* missing Si atom near the SiO$_{2}$/4H-SiC(1$\bar{1}$00) interface, 2.1 Å into the 4H-SiC from interface 2, at a site bonded to 4 C: DFT (r2SCAN) (remark: one site in one model; a metastable level in HSE06; the defect moves or rebonds away from this site; includes a wider rearrangement of the stack; the same calculation in HSE06 missed its lab check) transition level above valence band of 4H-SiC (0/-1) 2.22 eV